amorphous oxide with a metal composition of In:Ga:Zn = 4:1:1, In atom (bonded to 6 O; to 5 O without the defect; 2.70 Å from the defect) at interstitial H (charge +1; as a hydroxyl; nearest metals In at 2.7 Å, In at 2.8 Å, In at 2.9 Å, In at 3.0 Å and In at 3.1 Å) by DFT-r2SCAN (remark: such values missed their lab check, which had only other elements; a learned potential made the glass; includes a lasting rearrangement of the glass) => ¹¹⁵In quadrupole coupling C_Q (eQV_zz/h) -269 MHz, EFG tensor asymmetry 0.29
m-HfO2 (-111) slab in vacuum (P21/c, 5 cation layers), 4 O_ads (peroxide)/44 Å² on each face by r2SCAN+rVV10 (remark: not checked against measurements) => cation sublattice layer spacing L1–L2 (L1 at the surface, both faces averaged) 3.151 Å, cation sublattice layer spacing L2–L3 (L1 at the surface, both faces averaged) 3.128 Å
gas-phase reaction Pb(NMe2)4 → Pb(NMe2)3 + NMe2 by r2SCAN-D4//PBE0-D3(BJ) (remark: not checked against measurements) => enthalpy of bond dissociation at 298 K 40.2 kJ/mol
germanium-doped silicon (Fd-3m) with a substitutional dopant concentration of 7.7×10²⁰ cm⁻³ (1.56 at.%), periodic dopants in the neutral charge state, lattice vectors of the r2SCAN-relaxed undoped host, spin-orbit effects omitted by TASK on r2SCAN geometries (remark: not checked against measurements) => change in VBM energy due to doping, with the host atom cores as reference 0.009 eV, Bloch spectral weight of the VB edge 100 %, VBM weight on Ge 2.5 %, CBM shift upon doping, with host-core alignment 0.004 eV, spectral weight retained by the conduction band edge 99 %, projection of the CBM state onto Ge 2.0 %
wurtzite-type ZnO with sodium substituted on 4.17% and aluminum on 4.17% of the cation sites, cell and ions relaxed to zero stress, single Zn44Na2Al2O48 SQS cell by DFT-r2SCAN (remark: the same calculation in r2SCAN+rVV10 missed its lab check) => high-frequency dielectric constant perpendicular to the c axis 4.13, ε∞ parallel to c 4.19
OH⁻-mediated Si–Ge bond scission in the SiGe model cluster SiF3-GeH3 in water, 3 additional explicit H₂O, etchant at 1 mol L⁻¹, associative reaction path by ωB97M-V/SMD//B3LYP-D4 (remark: this method missed its lab check) => G(reactant complex) − G(separated reactants) at 25 °C 32.6 kJ/mol, Gibbs energy change from the separated reactants to the first intermediate (adduct) at 25 °C 18.8 kJ/mol, ΔG of the second intermediate vs. separated reactants (adduct, 25 °C) -69.7 kJ/mol, free energy of the third transition state (Si-Ge bond breaking) with respect to the isolated reactants at 25 °C -19.4 kJ/mol, free energy of the third intermediate, with the bond cleaved and a new group attached to the centre, with respect to the isolated reactants at 25 °C -36.9 kJ/mol, Gibbs energy of the fourth intermediate relative to the separated reactants (with the bond broken and a new group on the center, 25 °C) -42.2 kJ/mol
gaseous Ta(NH2)3⁺, doublet, cation of: triamidotantalum by ωB97X-D3(BJ) => energy of zero-point vibrations 2.060 eV
amorphous TiO2 with 4.1 OH per nm², carrying the product of O-H* + MoF6 → O-MoF5* + HF (with that O pulled off the surface in the product's settled form), reaction MoOF5* + H2 → MoHOF4* + HF, 1.46 nm² supercell, gas pressure 10 Pa by transition-state theory on optB88-vdW//r2SCAN+rVV10 (remark: not checked against measurements; one patch of a glass that a learned potential made; the adsorbed and transition states count from slightly different forms of the surface; the precursor's own reaction is doubtful; the reference surface relaxed to a lower form; the surface rearranged as it relaxed) => Arrhenius Ea of the reaction from the adsorbed state at 250 °C 1.55 eV, log10 of the rate constant from the adsorbed state in s⁻¹ at 250 °C -5.6
Si0.5Ge0.5(100), with OH on each dimer's Si and H on its Ge, on alternate sides of the row, reaction O-H* + SiMe3(NMe2) → O-SiMe3* + HNMe2 (SiMe3(NMe2) = (dimethylamino)trimethylsilane), 1.22 nm² cell by ωB97M-V//r2SCAN+rVV10 (remark: not checked against measurements; one random arrangement of the alloy) => reaction energy to the adsorbed products, relative to the separated reactants -1.38 eV, reaction energy to the fully separated products, referenced to the separated reactants -1.04 eV, E_des of the gaseous product 0.34 eV
Ti(OiPr)4 adsorbed on bare W(110), coverage 0.67 per nm², intact by rev-vdW-DF2 => shortest bond length between an Ti atom of the adsorbate and an W atom of the surface 2.67 Å
amorphous SiO2 with 4.1 OH per nm², reaction [C4H12NSi]* + Ru(dmbd)(CO)3 → [C4H12NSi]Ru(dmbd)(CO)2* + CO (Ru(dmbd)(CO)3 = tricarbonyl(2,3-dimethylbutadiene)ruthenium) at a full inhibitor layer of bis(dimethylamino)dimethylsilane (bound by SiMe2(NMe2)2 + H* → SiC4H12N* + C2H7N; 2.1 per nm²), less one molecule per cell,, 1.45 nm² cell, gas at 10 Pa by transition-state theory on rev-vdW-DF2//r2SCAN+rVV10 (remark: not checked against measurements; a higher saddle may lie on the way; an unconfirmed saddle; one patch of a glass that a learned potential made; the reference layer relaxed to a lower form; the slab has a lower form; with estimated vibrations) => Arrhenius Ea of the reaction from the adsorbed state at 250 °C 1.88 eV, log10 of the rate constant from the adsorbed state in s⁻¹ at 250 °C -7.1, log10 of the back-reaction rate constant in s⁻¹ at 250 °C 7.9, base-10 logarithm of the reactive sticking coefficient, 250 °C -21.3
adsorbate-free Rh(111), surface Rh atom (bonded to H and 9 Rh; level with the adsorbate-free surface's top heavy atom; one of 7 alike) beside the adsorbed product of the step SiH3* → SiH2* + H* (earlier: SiH4 dissociates at its bond to H), at a coverage of 1.01/nm² by r2SCAN+rVV10 (remark: two H had left the Si atom beforehand, which the equation doesn't show; the product may have lower forms) => Rh-H bond distance 1.86 Å, minimum Rh–Rh bond length 2.61 Å, upper end of the Rh–Rh bond-length range 2.73 Å
reaction NbCp(CO)4* + H* → Nb(CO)4* + CpH* on Si-terminated NbSi2(10-12) by harmonic transition-state theory on optB88-vdW//rev-vdW-DF2 (remark: the same calculation in rev-vdW-DF2 missed its lab check on barriers; the surface itself rearranges; the saddle is only one stage's, and another may be higher; the barrier may be far too high, as the path may not begin at the reactant's lowest pose; DFT didn't follow the whole path) => lg(k_rev/s⁻¹) at 300 °C, site-normalised, unit coverages -6.2
hydroxylated m-ZrO2(-111) with 4.5 × 10¹⁴ bridging OH/cm², reaction Ru(tmm)(CO)3 → Ru(tmm)(CO)2* + CO (Ru(tmm)(CO)3 = tricarbonyl(trimethylenemethane)ruthenium) at a full inhibitor layer of 3-hexyne (bound by hexyne + H* → C6H11*; 3.0 per nm²), simulation cell cross-section 1.33 nm² by HSE06-D3(BJ)//r2SCAN+rVV10 (remark: not checked against measurements; from a constrained structure, not a true saddle) => apparent activation energy relative to the separated reactants 3.94 eV, energy barrier with respect to the adsorbed state 4.37 eV, ΔETS = ETS(with inhibitor) − ETS(without inhibitor), best site on each surface 3.23 eV
hcp Co in P63/mmc, Y on Co's site by RPBE (remark: this method missed its lab check) => relaxation volume 14.6 Å3, biaxial strain coefficient of the formation energy, (001) plane, tensile strain positive -227 meV/%, ∂E_form/∂ε for [100] uniaxial loading with free lateral relaxation, tensile strain positive -64 meV/%
cubic Sc2O3 in Ia-3, C_O by DD-RSH-CAM (remark: this charge state isn't settled) => shortest C–Sc separation, defect charge -1 2.12 Å, off-center displacement of C (charge state -1) 0.12 Å, shortest C–Sc separation, defect charge -2 2.05 Å, off-center displacement of C (charge state -2) 0.08 Å